Calculated properties

Task: estimate the WC result for TaNb2N3 (P-6m2).
Answer: DOS within ~0.4 eV of EF 0.108 states/eV per atom